First-principles data

β-ZrF4(100) with one added ZrF4 unit, reaction Zr* + 4 F* + 4 CH4(g) → Zr(CH3)4(g) + 4 HF(g) at the added Zr atom (originally bonded to 6 F), 1.54 nm² cell / r2SCAN+rVV10 (remark: this method missed its lab check on which materials etch) / overall ΔE per removed atom 12.04 eV
α-AlF3(11-20), reaction Al* + 3 F* + Hacac(g) → Al vacancy + AlF2(acac)(g) + HF(g) at a top Al atom (originally bonded to 5 F), 1.39 nm² cell / r2SCAN+rVV10 (remark: this method missed its lab check on which materials etch) / overall ΔE per removed atom 3.09 eV